Calculated properties

When the surface reaction Al(CH3)3I_ads + Cu_ads → Al(CH3)2I_ads + Cu(CH3)_ads on Al-terminated θ-CuAl2(001) is calculated with harmonic transition-state theory on RPBE//rev-vdW-DF2 (remark: only an estimate, as no saddle converged), the log10 of the reverse rate coefficient in s⁻¹ per surface site at 300 °C, for unit coverages of the reacting species is 0.2. We ran DFT-HSE06 on substitutional N on the O site (N(O)) in monoclinic hafnium oxide (P2_1/c) (on the O site with 3 Hf neighbours at a mean 2.08 Å, net spin 1 μB at charge +4 and 0 μB at charge +3, in a metastable form at charge +4) (remark: it has rearranged away from the named sites; one charge is never the lowest (negative U); the host also self-traps holes; such energies were too low in their lab check) and found that its Franck-Condon photoionization energy for hole release from charge +4 is 2.56 eV. We ran transition-state theory on PBE0-D3(BJ) on the gas-phase reaction InMe2(NEt2) → InMe2(NHEt) + C2H4 (remark: not checked against measurements) and found that its common logarithm of the unimolecular rate coefficient in the high-pressure limit (s⁻¹), 200 °C is -14.4, its common logarithm of the unimolecular rate coefficient in the high-pressure limit (s⁻¹), 300 °C is -9.5 and its common logarithm of the unimolecular rate coefficient in the high-pressure limit (s⁻¹), 400 °C is -6.0. We ran harmonic transition-state theory on r2SCAN+rVV10//rev-vdW-DF2 on CH2OH* → CH2* + OH* on the Mo/N-terminated β-Mo2N(001) surface (remark: the same calculation in rev-vdW-DF2 missed its lab check on barriers) and found that its log10 of the reverse rate coefficient in s⁻¹ per surface site at 300 °C, for unit coverages of the reacting species is -1.9. When an O atom (bonded to 2 Ga; 3.91 Å from the defect) at interstitial H (charge +1; as a hydroxyl; nearest metals Ga at 2.4 Å, Zn at 2.5 Å, Zn at 2.5 Å, Zn at 2.6 Å and Zn at 2.8 Å) in amorphous Ga-Zn oxide (Ga:Zn = 1:2) is calculated with HSE06 on r2SCAN geometries (remark: such values missed their lab check; a learned potential made the glass; includes a lasting rearrangement of the glass; the sign means little, as η is near 1), the C_Q (e²qQ/h) of ¹⁷O is -4.73 MHz. We ran rev-vdW-DF2//r2SCAN+rVV10 on bis(cyclopentadienyl)ruthenium adsorbed on a full inhibitor layer of pyridine (bound by pyridine → pyridine*; 2.5 per nm²), less one molecule per cell, on bare Ru(0001) surface (1.57 nm² cell) (remark: not checked against measurements) and found that its adsorption energy of the intact molecule, negative when bound is -0.51 eV. When CCCC(ads) → 2 C2(ads) on TaSi2(10-12) with Si termination is calculated with RPBE//rev-vdW-DF2, the activation barrier relative to the adsorbed reactant is 1.46 eV. We ran LAK with a full core hole on r2SCAN geometries on an O atom (of a hydroxyl; neighbours Zn at 2.13 Å (which has 5 O), In at 2.20 Å (6 O), In at 2.28 Å (5 O); H at 1.003 Å; 1.0 Å from the defect) at interstitial H (charge +1; as a hydroxyl; nearest metals Zn at 2.4 Å, In at 2.6 Å, Ga at 2.6 Å, In at 2.7 Å and In at 2.8 Å) in In-Ga-Zn oxide (amorphous, 10:1:1 metal atomic ratio) (remark: such values missed their lab check; a learned potential made the glass) and found that its oxygen K-edge absorption threshold shift ΔE relative to the same atom in the absence of the defect is 1.76 eV and its shift in the center of gravity of the O K-edge absorption relative to the same atom without the defect is 1.03 eV. We ran RPBE on N on Ge's site next to P on Ge's site in diamond-cubic Ge (Fd-3m) (at the measured lattice, charge 0, C3v symmetry, local vibrational mode: the 2nd highest of 3, 2-fold degenerate) and found that its harmonic frequency calculated in the 64-atom host supercell with one k-point is 351 cm-1. We ran rev-vdW-DF2//r2SCAN+rVV10 on the reaction H* + H* → H2(g) (recombinative desorption) at neighbouring atoms of two dimers in one row (Si-H and Si-H) on Si(001)-2x1:H containing one Ga atom in the subsurface position right below the reaction site (2.36 nm² cell) (remark: not checked against measurements) and found that its energy change of reaction, final state = separated products is 1.46 eV, its reaction energy to the adsorbed products, before desorption is 1.40 eV and its E_des of the gaseous product is 0.06 eV. We ran r2SCAN-D4/SMD//B3LYP-D4 on the oxidative attack of aqueous HO2⁻ on the Ge–Si bond of the Ge(SiH3)3–SiH3 cluster model of SiGe (3 further explicit waters, etchant at 1 mol/L, multistep oxidation) (remark: this method missed its lab check; no saddle was found, so a constrained structure stands in for it) and found that its G_rel(TS2) at 25 °C (Ge–Si bond rupture, isolated reactants = 0) is 11.3 kJ mol⁻¹. We ran DFT-HSE06 on (Be, Hf)-codoped w-AlN with Be on 8.33% and Hf on 8.33% of cation sites (stress-free, one quasi-random Al40Be4Hf4N48 cell, single domain) (remark: not checked against measurements) and found that its piezoelectric constant e33 is 1.65 C m⁻², its piezoelectric constant e31 is -0.73 C m⁻², its piezoelectric constant e15 is -0.27 C m⁻² and its e31,eff of a substrate-clamped thin film is -1.38 C m⁻². We ran DFT-HSE06 on a F interstitial defect (F(i)) in zinc-blende SiGe (an ordered alloy, charge 0, spin 1/2, about Cs symmetry, nucleus: Si with 4 Ge at 2.36 to 2.40 Å, 2.36 Å from the atom with the most spin, mean of 3 alike) (remark: this charge is never the stable one; the isotropic part lacks core polarization) and found that its isotropic hyperfine interaction with the ²⁹Si nucleus is -79.5 MHz and its ²⁹Si anisotropic HFCC A_aniso (A∥ = A_iso + 2A_aniso) is -2.90 MHz. When a surface Mo atom (bonded to 2 O and 10 Mo, and to Cl of the adsorbate; 1.1 Å below the adsorbate-free surface's top heavy atom) beside reacted SiCl4 (split into Cl3Si (on O) and Cl (on Mo)) on O-covered Mo(110) (0.50 ML, threefold sites, 2×1) (coverage 0.89 per nm²) is calculated with RPBE ΔSCF on r2SCAN+rVV10 geometries (remark: its lab check passed, but had no case like this; other products may be lower), the Mo 3d5/2 core-level binding energy (CLBE, Fermi-level reference, aligned to one measured peak) is 228.26 eV and the ΔEB(Mo 3d5/2) relative to the substrate line is 0.36 eV. We ran transition-state theory on r2SCAN+rVV10 on the reaction Mo(CO)6 → MoC6O6(NH2)* (in which the surface's Si-N bond parts, with what it took from the surface in brackets) at a full inhibitor layer of benzenethiol (bound by PhSH + NH2* → C6H5S* + NH3; 3.4 per nm²) on amorphous Si3N4, surface groups: 4.3 NH2/nm² + 4.3 NH/nm² (1.16 nm² cell, gas at 10 Pa) (remark: not checked against measurements; its edge-sharing tetrahedra may be unusually reactive; one patch of a glass that a learned potential made; the slab has a lower form; with estimated vibrations) and found that its log10(net TOF / s⁻¹) at 150 °C, without competing reactions is -30.4, its log10(net TOF / s⁻¹) at 250 °C, without competing reactions is -24.7 and its log10(net TOF / s⁻¹) at 350 °C, without competing reactions is -20.8. We ran rev-vdW-DF2//r2SCAN+rVV10 on the reaction O-H* + Ru(dmbd)(CO)3 → O-Ru(CO)3(dmbd·H)* (Ru(dmbd)(CO)3 = tricarbonyl(2,3-dimethylbutadiene)ruthenium) at a full inhibitor layer of bis(dimethylamino)dimethylsilane (bound by SiMe2(NMe2)2 + H* → SiC4H12N* + C2H7N; 2.1 per nm²), less one molecule per cell, on non-crystalline SiO2 with 4.1 surface OH groups per square nanometer (1.45 nm² cell) (remark: not checked against measurements; one patch of a glass that a learned potential made; the reference layer relaxed to a lower form; the slab has a lower form) and found that its transition-state energy relative to the separated reactants is 1.64 eV, its reaction barrier from the adsorbed state is 2.19 eV and its ΔE_rxn (separated reactants → adsorbed products) is -0.08 eV. We ran dielectric-dependent range-separated hybrid r2SCAN on freestanding 1T-ZrS2 monolayer with one Al adatom (remark: such values missed their lab check) and found that its (2+/+) CTL above the VBM is 1.57 eV, its (2+/+) CTL below the CBM is 1.28 eV and its (+2/+1) charge transition level relative to the vacuum level is -5.93 eV. We ran DFT-PBEsol on In_4 supported on hydroxylated α-Al2O3 (0001) with 15.3 bridging OH/nm² (unreacted with the surface) (remark: the same calculation in r2SCAN+rVV10 missed its lab check) and found that its energy of the heaped or upright form less the flat-lying form is 0.35 eV. We ran ωB97X-D3(BJ) on gaseous SbFCl2⁺ (doublet, cation of: dichlorofluoroantimony) and found that its zero-point vibrational energy (ZPVE) is 0.123 eV. We ran ωB97M-V//ωB97X-D3(BJ) on gaseous ZnF2 (name: zinc difluoride) and found that its IE_v is 13.68 eV. When H2O on the mixed aluminum/iridium-terminated IrAl (110) surface is calculated with RPBE//rev-vdW-DF2 (remark: the same calculation in rev-vdW-DF2 missed its lab check), the E_ads (negative if bound) is -0.24 eV. When the gas-phase reaction Y(iPr)3 → Y(iPr)2 + iPr is calculated with CCSD(T)//PBE0-D3(BJ) (remark: not checked against measurements), the BDE at 298 K is 254.1 kJ mol⁻¹. We ran a collision-limit estimate on PBE0-D3(BJ) on the gas-phase reaction AlMe2(iBu) → AlMe2 + iBu (remark: not checked against measurements) and found that its log₁₀ of the upper-bound high-pressure-limit rate coefficient in s⁻¹ at 200 °C is -15.1, its log₁₀ of the upper-bound high-pressure-limit rate coefficient in s⁻¹ at 300 °C is -9.1 and its log₁₀ of the upper-bound high-pressure-limit rate coefficient in s⁻¹ at 400 °C is -4.8. When L21 Ru2NbAl is calculated with DFT-r2SCAN (remark: not checked against measurements; it has a gap in HSE06, so may be no metal), the product of bulk resistivity and electron mean free path, ρ₀λ, for constant mean free path is 223 ×10⁻¹⁶ Ω m². We ran rev-vdW-DF2 on S at the coincidence interface of Ir(111) with two sheets of graphene (one solute atom per 0.83 nm², matched at 13:16 surface cells, rotated by 13.9°, graphene strained by -0.5% and -0.5%) (remark: the same calculation in r2SCAN missed its lab check; an idealized interface, with no sites tried inside the graphene) and found that its Rice-Wang change in cleavage work per impurity atom (negative when embrittling), impurity left on the Ir side of the cleaved interface is -1.30 eV. We ran r2SCAN-D4/SMD//B3LYP-D4 with no outer waters on the aqueous equilibrium [Ga(H2O)6]³⁺ + C6H5O7³⁻ ⇌ [Ga(C6H5O7)(H2O)3] + 3 H2O (ligand, in any protonation state: citrate) (remark: the same calculation in ωB97M-V/SMD missed its lab check; the method's mean absolute error on like measurements is 8.8 log units) and found that its log K for binding at 25 °C is 36.6. When a Ga atom (neighbours O at 1.77, 1.82 and 1.83 Å; H at 1.67 Å; nearest metal Zn at 2.86 Å; 1.67 Å from the defect) at an O vacancy holding one H (charge -1; as H on metal; the missing O was bonded to 1 In, 1 Ga and 2 Zn; nearest metals Zn at 1.9 Å, Ga at 1.9 Å, In at 2.2 Å, Zn at 2.3 Å and Zn at 3.4 Å) in amorphous In-Ga-Zn oxide (In:Ga:Zn = 5:1:6) is calculated with DFT-r2SCAN (remark: not checked against measurements; a learned potential made the glass; it may ionize in a larger cell; metals trap two of the electrons, and in HSE06 such forms are almost never as stable as charge +1; without the cell's charged background, about 0.2 eV higher per unit of positive charge; with the core hole its sign may differ), the Ga 1s XPS binding energy shift (initial-state approximation) referenced to the mean of all Ga sites in the defect-free film is 0.07 eV and the Ga 1s binding energy shift in the initial-state approximation, relative to the same atom without the defect is 0.24 eV. We ran DD-RSH-CAM on P on Zn's site in zinc-blende ZnSe (F-43m) and found that its (+/0) CTL above the VBM is 1.88 eV, its (+/0) CTL below the CBM is 1.21 eV, its (0/−) CTL above the VBM is 2.46 eV and its (0/−) CTL below the CBM is 0.62 eV. In experiments on ZnSe (F-43m), the defect level above the valence band is 700 meV (for P, acceptor) and the defect level above the valence band is 90 meV (for P, shallow acceptor, approximate). When an As interstitial defect (As(i)) in monoclinic boron carbide (Cm) is calculated with r2SCAN with HSE06 band edges (remark: a lower state may be missing; the host's gap may be too narrow; the guest may have taken a host atom's site), the (+/−) CTL above the VBM is 1.91 eV and the (+/−) CTL below the CBM is 1.89 eV. We ran DFT-PBEsol on polar orthorhombic (Pca21) HfO2 with N on 1.56% of the anion sites and F on 1.56% of the anion sites (stress-free, Hf32O62NF cell, single domain, axis 1 the long one and 3 along the polarization as counted from fluorite) (remark: not checked against measurements) and found that its second-order elastic constant C44 is 90 GPa, its second-order elastic constant C55 is 91 GPa and its second-order elastic constant C66 is 131 GPa. When the gas-phase reaction BBr → B + Br is calculated with a collision-limit estimate on CCSD(T)//PBE0-D3(BJ) (remark: not checked against measurements), the log₁₀ of the upper-bound high-pressure-limit rate coefficient in s⁻¹ at 200 °C is -30.9, the log₁₀ of the upper-bound high-pressure-limit rate coefficient in s⁻¹ at 300 °C is -22.8 and the log₁₀ of the upper-bound high-pressure-limit rate coefficient in s⁻¹ at 400 °C is -17.1. When RuO4 adsorbed on Cu2O(100) model of the Cu native oxide, with 5.6 bridging OH sites per nm² (1.43 nm² cell) is calculated with r2SCAN+rVV10 (remark: not checked against measurements; an electron probably moves on adsorption), the adsorption energy of the intact molecule, negative when bound is -2.33 eV.